HSE06 hybrid DFT gives Y-site vanadium in C-type yttrium sesquioxide (on the Y site with 6 O neighbours at a mean 2.28 Å, net spin 0 μB at charge +2 and 1 μB at charge +1) (remark: the host also self-traps holes; such barriers missed their lab check, and real ones can be far lower) a height of the crossing point above the initial-state minimum in the configuration coordinate diagram, hole capture at q = +1 of 0.13 eV and a Marcus barrier for valence-band hole capture by the +1 charge state of 0.07 eV. r2SCAN+rVV10 predicts that a loss peak (mostly the Si-H stretch of SiH2 bonded to N and O) in the infrared difference spectrum (after less before, reacting groups only, field normal to the surface, 20 cm-1 line width) of the step O-H* + O-SiH2(NEt2)* → (O)2SiH2* + HNEt2 (earlier: SiH2(NEt2)2 binds at O-H and loses NEt2 as HNEt2) on amorphous InGaZnO4 with 6.9 OH per nm² (1.2 nm² cell) (remark: such values missed their lab check in r2SCAN+rVV10; one small patch, and a learned potential made the glass; the product may have lower forms) has a ν̃_harm of 2128 cm-1. HSE06 on r2SCAN geometries gives an H atom (neighbours Ga at 1.68 Å (which has 3 O), Ga at 1.97 Å (4 O); nearest O at 2.64 and 2.72 Å) at an O vacancy holding two H (charge +2; as one H on metal and a hydroxyl; the missing O was bonded to 3 Ga; nearest metals Ga at 2.0 Å, Ga at 2.1 Å, Ga at 2.3 Å, Ga at 2.8 Å and Ga at 3.1 Å) in amorphous In-Ga mixed oxide with a molar In-to-Ga ratio of 1:2 (remark: such values missed their lab check, which had only other elements; a learned potential made the glass) a ²H quadrupolar coupling constant (C_Q) of 0.063 MHz and an asymmetry η_Q of the quadrupole coupling tensor of 0.18. r2SCAN meta-GGA predicts that a nearest-neighbor Be_C–Mg_C pair in carbon (Fd-3m) (in its lowest form at each charge) has a trap level E_t − E_v (0/−1) of 1.83 eV, a shift per unit pressure of the (0/-1) defect level measured from the valence band edge, E_T − E_V of 2 meV/GPa and a rate of change with pressure of E_C − E_T for the (0/-1) level of 4 meV/GPa. PBEsol on HSE06 geometries predicts that a nearest-neighbor Ga_Ge–V_O pair in rutile germanium(IV) oxide (P42/mnm) (charge 0, spin 1/2, about Cs symmetry, nucleus: O with 2 Ge at 1.86 to 1.88 Å and 1 Ga at 1.89 Å, 1.86 Å from the atom with the most spin) (remark: this charge is never the stable one) has a ¹⁷O Fermi contact term of -119 MHz, an A_dip(¹⁷O) (A∥ = A_iso + 2A_dip) of -10.3 MHz, an eQV_zz/h at the ¹⁷O nucleus of 8.03 MHz and a ∫(ρ↑ − ρ↓) dV over the atom's Voronoi cell of 0.077 electrons. r2SCAN on HSE06 geometries predicts that the point defect Ru_Sn in cassiterite (tin(IV) oxide) (charge +1, spin 3/2, about D2h symmetry, nucleus: O with 3 Sn at 2.04 to 2.08 Å, 3.79 Å from the atom with the most spin, mean of 4 alike) (remark: in a test radical the isotropic part was over 25% off the all-electron value) has a ¹⁷O Fermi contact term of -3.02 MHz and an A_dip(¹⁷O) (A∥ = A_iso + 2A_dip) of -0.68 MHz. HSE06 on r2SCAN+rVV10 geometries predicts that non-polar orthorhombic (Pbcn) HfO2 with Mg on 3.12% of the cation sites and Nb on 6.25% of the cation sites (stress-free, one quasi-random Hf29Nb2MgO64 cell) (remark: not checked against measurements) has a HOMO energy relative to the polar Pca2_1 phase, anion-aligned of -0.30 eV and an E_CBM − E_CBM(polar Pca21 phase), aligned at the anions of 0.19 eV. r2SCAN meta-GGA gives an O atom (bonded to 2 In, 1 Ga and 1 Zn at 1.87 to 2.20 Å) in a-InGaZnO (In:Ga:Zn = 3:2:1) (defect-free, quenched sample 8) (remark: such values missed their lab check; a learned potential made the glass) an oxygen-17 quadrupolar coupling C_Q of -2.78 MHz and an asymmetry η_Q of the quadrupole coupling tensor of 0.78. B2GP-PLYP-D3(BJ)//ωB97X-D3(BJ) predicts that the gas-phase dissociative electron attachment e⁻ + CuCl(NH3) → Cu(NH3)⁻ (as loosely held pieces) + Cl (remark: not checked against measurements) has an E_th (thermochemical, 0 K) of 4.22 eV. PBEsol ΔSCF on r2SCAN+rVV10 geometries predicts that a surface In atom (bonded to 3 P, and to N of the adsorbate; 0.2 Å below the adsorbate-free surface's top heavy atom; one of 2 alike) beside reacted Sn(NMe2)4 (split into C6H18N3Sn (on In) and C2H6N (on P)) on pristine InP(110) (coverage 0.68 per nm²) (remark: its lab check passed, but had no case like this; other products may be lower) has an In 3d5/2 BE shift from the substrate signal of -0.02 eV. r2SCAN meta-GGA predicts that Zn migration by the interstitial mechanism in CoSi2 (Fm-3m) has a q_Bader(Zn) at the transition state of 0.30 e, a Zn magnetic moment at the saddle point of 0 Bohr magnetons, a defect relaxation volume in the saddle-point configuration of 18.3 Å³, a minimum Zn-Co distance at the transition state of 2.37 Å and a minimum Zn-Si distance at the transition state of 2.42 Å. RPBE predicts that Zn at the Rh(111)/α-quartz SiO2(0001) coincidence interface with O-terminated SiO2 (one solute atom per 0.81 nm², matched at 13:4 surface cells, rotated by 13.9°, SiO2 strained by -1.5% and -1.5%) (remark: not checked against measurements; an idealized interface, with no sites tried inside the SiO2) has a ΔE_seg for the most stable segregation site, bulk Rh substitutional reference (negative = attractive) of -0.94 eV. optB88-vdW//rev-vdW-DF2 predicts that Al(CH3)2_ads + MoO2I2_ads → Al(CH3)2I_ads + MoO2I_ads over Mo(111) (remark: this method puts whole depositions too far uphill; a bond is so stretched that an adsorbate may be little more than its pieces; a pose with a barely broken bond is lower) has a reaction energy at infinite separation of the adsorbed species of 0.30 eV. RPBE ΔSCF on r2SCAN+rVV10 geometries predicts that a surface Ti atom (bonded to 8 Si, and to F of the adsorbate; 0.1 Å above the adsorbate-free surface's top heavy atom) beside reacted CF2 (split into CF (on Si and Ti) and F (on Ti)) on clean C54 TiSi2(001) surface (coverage 0.64 per nm²) (remark: its lab check passed, but had no case like this; the thin slab distorts; the surface is metastable, as it has a lower form; other products may be lower) has a Ti 2p3/2 BE shift from the substrate signal of 1.14 eV. r2SCAN+rVV10 predicts that the (011) surface of antipolar orthorhombic (Pbca) HfO2 (long axis a, with water at a chemical potential of -1.0 eV from a free molecule's energy at 0 K, lowest termination found) (remark: not checked against measurements) has a θ_H2O of 8.3 H2O per nm². r2SCAN+rVV10 predicts that the reaction O-H* + SiH(NMe2)3 → O-SiH(NMe2)2* + HNMe2 (first ligand exchange) on hydroxylated (0001) surface of wurtzite-type ZnO, bearing 5.6 bridging OH groups per square nanometre (1.08 nm² cell) (remark: not checked against measurements; a more strongly bound state lies off this path; the polar slab has an unscreened field) has an adsorption energy prior to reaction, negative for binding of -1.36 eV. HSE06 hybrid DFT predicts that interstitial Ru in galena (PbS) (Fm-3m) (remark: a lower state may be missing; a charge may not be stable; a further charge may be stable; this method missed its lab check) has a highest stable charge q of 3 e. r2SCAN meta-GGA predicts that a free-standing (100) slab, 3.07 nm thick, of cobalt monosilicide (P213) (56 atomic layers, both faces Co/Si-terminated and cut 1.32 Å above the next Co/Si layer, 300 K, current along the less conductive in-plane <100> axis, by projection on atomic spheres) (remark: magnetic here, unlike the bulk, perhaps spuriously; functionals differ widely on its moments) has a layer-resolved ballistic conductance fraction (layer 49 from the top, Si plane) of 0.3 %, a layer-resolved ballistic conductance fraction (layer 50 from the top, Co plane) of 7.1 %, a layer-resolved ballistic conductance fraction (layer 51 from the top, Co plane) of 7.6 %, a layer-resolved ballistic conductance fraction (layer 52 from the top, Si plane) of 0.5 %, a layer-resolved ballistic conductance fraction (layer 53 from the top, Si plane) of 0.3 % and a layer-resolved ballistic conductance fraction (layer 54 from the top, Co plane) of 8.9 %. optB88-vdW//rev-vdW-DF2 gives the reaction Rh(Me-amd)(CO)2* → Rh(CH3NC(CH3)NCH2)(CO)2* + H* on Rh(111) precovered with 1.9 Me-amd per nm² (1.57 nm² cell, Me-amd: N,N'-dimethylacetamidinate) (remark: the same calculation in rev-vdW-DF2 missed its lab check on clean surfaces' barriers; it binds differently on the clean surface) a difference in gas-referenced transition-state energy between the covered and clean surfaces (covered − clean) of 0.20 eV. harmonic transition-state theory on optB88-vdW//rev-vdW-DF2 gives the reaction Ni(CH2CHCH2)(Cp)* → Ni(cyclo[CCHCHCHCH])(CH2CHCH2)* + H* on Ni-terminated δ-Ni2Si(100) (axes b < a < c) precovered with 1.9 CH2CHCH2 per nm² (1.05 nm² cell) (remark: the same calculation in rev-vdW-DF2 missed its lab check on clean surfaces' barriers; the layer rearranges into a higher form than its reference, and a lower one may exist; an adsorbate's ring lies on the surface, and has nearly left its metal; the barrier may be too high, as the path starts above the reactants' lowest state; may be too fast, as any rise to the separated fragments isn't counted) a log10 of the forward rate constant in s⁻¹ at 200 °C of 2.1, a log10 of the forward rate constant in s⁻¹ at 300 °C of 4.1 and a log10 of the forward rate constant in s⁻¹ at 400 °C of 5.6. PBEsol on r2SCAN geometries gives Rh migration by the vacancy mechanism in Ti2AlN (P63/mmc) (on Al's site, paired with a vacancy of Al) (remark: the same calculation in r2SCAN missed its lab check) an activation energy of diffusion at a fixed vacancy concentration of 0.89 eV. optB88-vdW//rev-vdW-DF2 gives an adlayer of N(CH3)2 on the Al-terminated (110) surface of D0₂₃-type ZrAl3 (1.47 nm² cell) (remark: not checked against measurements; the surface itself rearranges; may be far too high, as forms that rebuild the surface were set aside) a coverage-dependent average formation energy per adsorbate, θ = 6.8 nm⁻², relative to CH4, NH3 and H2 in the gas phase of 1.59 eV. RPBE at r2SCAN's lattice predicts that N on P's site next to O on P's site in zinc-blende GaP (F-43m) (charge +1, Cs symmetry, local vibrational mode: the highest of 6, mainly a stretch of Ga-N) has a vibrational wavenumber in the harmonic approximation using a cell with 64 sites and a single k point of 526 cm-1. RPBE on rescaled r2SCAN geometries gives (10-10) cleavage of tantalum(III) nitride (P-62m) (ε-phase structure, with a stepped cut in a cell of 2.91 × 10.40 Å) (remark: not checked against measurements; may be of another magnetic state; may depend on the slab's thickness) a relaxed cleavage energy (sum over both faces, most stable structure found in r2SCAN) of 5.16 J m-2. PBEsol ΔSCF on r2SCAN+rVV10 geometries gives a Cl atom (in Cl3Si; bonded to Si, and to Cu of the surface; one of 2 alike) of reacted SiCl4 (split into Cl3Si (on Cu) and Cl (on Cu)) on adsorbate-free Cu(100) (coverage 0.99 per nm²) (remark: not checked against measurements; other products may be lower) a Cl 2p3/2 BE shift (after adding the work function of the surface without adsorbates, reference: Cl attached to Si in SiCl4 vapor) of -2.83 eV. harmonic transition-state theory on optB88-vdW//rev-vdW-DF2 predicts that cleavage of hydrogen from surface-bound CH2OH, with CHOH and H both staying adsorbed, on Ni2Al3(10-11) terminated by aluminum (remark: the same calculation in rev-vdW-DF2 missed its lab check on barriers) has a log10 of the forward rate constant in s⁻¹ at 200 °C of -2.3, a log10 of the forward rate constant in s⁻¹ at 300 °C of 0.5, a log10 of the forward rate constant in s⁻¹ at 400 °C of 2.5 and a lg(k_rev/s⁻¹) at 300 °C, site-normalised, unit coverages of 2.6. HISS predicts that Fe on Si's site in Si2N2O (Cmc21) (net spin 4 μB at charge 0 and 5 μB at charge -1) (remark: such barriers missed their lab check, and real ones can be far lower) has a Marcus barrier for valence-band hole capture by the -1 charge state of 0.05 eV. rev-vdW-DF2 predicts that Al(CH3)(ads) on (Al,Rh)-terminated RhAl(110) with preadsorbed Al (15.8 nm⁻²) (1.01 nm² cell) (remark: this method missed its lab check on clean surfaces; the surface itself rearranges) has a formation energy with Al(s), CH4(g) and H2(g) as reference states of 0.33 eV and a change in E_ads with respect to the pristine surface (positive = less strongly bound) of 1.28 eV. r2SCAN meta-GGA gives copper dialuminide (I4/mcm) (C16 structure, in shear on (110) along [001], other stresses relaxed) (remark: the structure may change to another form before the highest stress; past the first instability in r2SCAN) a strain energy at 25.4% shear strain of 90.7 meV atom⁻¹, a strain energy at 26.2% shear strain of 96.6 meV atom⁻¹, a strain energy at 28% shear strain of 108.6 meV atom⁻¹, a strain energy at 31.5% shear strain of 134.0 meV atom⁻¹, a strain energy at 35% shear strain of 160.1 meV atom⁻¹ and a strain energy at 36.8% shear strain of 172.8 meV atom⁻¹. RPBE//r2SCAN+rVV10 predicts that the removal of one surface atom as SiCl3(g) on initially bare Si(111), with adatoms and rest atoms (2×2), after adsorbing 11.7 Cl per nm² (1.53 nm² cell) (remark: not checked against measurements; a rebuilt layer, which a real surface needn't reach; an upper bound) has an energy required for removal at the least strongly held site found, any ligands being taken from the surface of 0.81 eV. HSE06 (partly with r2SCAN force constants) + T-matrix and Boltzmann transport gives the point defect W_Ga in monoclinic gallium sesquioxide (octahedral Ga site, charge +2, 1 unpaired electron, no free-carrier scattering, averaged over directions) (remark: the same calculation in r2SCAN missed its lab check on dopants that give free carriers; the defect's scattering is probably a little low; leaves out scattering by the defect's spin or reorientation) a κ_ph (T = 300 K, n_def = 1 × 10¹⁷ cm⁻³) of 16.2 W m-1 K-1, a κ_lat(300 K) at a defect concentration of 1×10¹⁸ cm⁻³ of 16.2 W m-1 K-1, a lattice thermal conductivity κ_l (300 K, 1e19 defects/cm³) of 15.7 W m-1 K-1, a phonon thermal conductivity at room temperature and a defect density of 1 × 10²⁰ cm⁻³ of 12.9 W m-1 K-1 and a lattice part of the thermal conductivity at room temperature with 1 × 10²¹ defects per cm³ of 7.18 W m-1 K-1. r2SCAN-D4//ωB97X-D3(BJ) gives the gas-phase dissociative ionization e⁻ + Cu(OH)(iPr-amd) → Cu(OH)⁺ + iPr-amd + 2 e⁻ (iPr-amd: N,N'-diisopropylacetamidinato) (remark: not checked against measurements) an E_th (thermochemical, 0 K) of 12.21 eV.